Calculated properties

Calculations on tetragonal ordered Mg0.5Zn0.5Se [I-42d, tetragonal] with an estimate of the branch point (r2SCAN) yield a height of the branch point above the valence-band top of 1.73 eV.
Calculations on F-43m AlP(110) on P21/m Bi2In4S9(100) with r2SCAN+rVV10 with HSE06 band edges yield a valence offset (film less substrate) of 1.67 eV and a conduction offset (film less substrate) of 1.63 eV.
Calculations on a BaTe2(112) (I4/mcm)/VFeSb(110) (F-43m) stack with r2SCAN+rVV10 with HSE06 band edges yield a valence offset (film less substrate) of 0.378 eV and a conduction offset (film less substrate) of 0.0129 eV.
With r2SCAN+rVV10 with HSE06 band edges, we obtain for a SrS(100) (Fm-3m)/ZnSnSb2(100) (I-42d) stack, fit 3 a valence offset (film less substrate) of -0.882 eV and a conduction offset (film less substrate) of 2.17 eV.
With r2SCAN+rVV10 with HSE06 band edges, we obtain for YRh2(100) (Fd-3m) deposited on CaSnO3(100) (Pnma) (remark: this method failed a lab check: a barrier's change between two metals on one substrate) an electron barrier of 0.760 eV and a hole barrier of 3.45 eV.
Calculations on a ScPt(110) (Pm-3m)/SrSn(001) (Cmcm) junction, fit 3 with r2SCAN+rVV10 yield a work of separation of 1.58 J/m², a shortest distance across of 2.76 Å and a contact potential of 0.222 eV.
With r2SCAN+rVV10 with HSE06 band edges, we obtain for Pbam Ti9Se2(010) on P4/nmm BaHCl(001) (remark: this method failed a lab check: a barrier's change between two metals on one substrate) an electron barrier of 1.35 eV and a hole barrier of 3.08 eV.
Calculations on Mo on HfSiO4 with r2SCAN with HSE06 band edges (remark: a learned potential made the glass; doubtful) yield a hole barrier of 4.75 eV.
With r2SCAN+rVV10 with HSE06 band edges, we obtain for an AlN(11-20) (P6_3mc)/Ca3BN3(110) (P4/mmm) stack a valence offset (film less substrate) of -1.19 eV and a conduction offset (film less substrate) of 3.16 eV.
Calculations on the junction between Zn0.375Cd0.625Se and Cd0.6875Mg0.3125S0.625Se0.375 on InP(001) with HSE06 + spin-orbit coupling yield an electron barrier from the first layer into the second of 0.194 eV, a hole barrier from the first layer into the second of 0.494 eV, a computed first layer's gap of 1.62 eV and a computed second layer's gap of 2.31 eV.
With r²SCAN, we obtain for BaMn on amorphous Al2O3 (remark: a learned potential made the glass; this method failed a lab check: effective work function on HfO₂) an effective work function of 3.31 eV.
With r2SCAN+rVV10, we obtain for a TmOI(001) (P4/nmm)/CuGaS2(110) (I-42d) junction a work of separation of 0.232 J/m², a shortest distance across of 3.66 Å and an interface dipole of -0.187 eV.
Calculations on tetragonal HfNi2Al5 [I4/mmm, tetragonal] with r²SCAN yield a density of 6.26 g/cm³, an energy above competing phases of 13 meV/atom, a cohesive energy of 4.78 eV/atom and a states at Fermi level of 0.28 per eV per atom.
With r2SCAN+rVV10, we obtain for Fm-3m Al(110) on P63mc GaN(11-20), fit 2 a shortest distance across of 1.87 Å and an interface dipole of -0.393 eV.
With r2SCAN+rVV10, we obtain for a MoSi2(101) (I4/mmm)/Bi2Se3(0001) (R-3m) junction a shortest distance across of 2.26 Å and an interface dipole of 0.149 eV.
With r2SCAN+rVV10, we obtain for Cmcm CaTi2O4(001) on Pnma Ru4Si3(010) a work of separation of 2.14 J/m², a shortest distance across of 1.84 Å and a contact potential of -1.96 eV.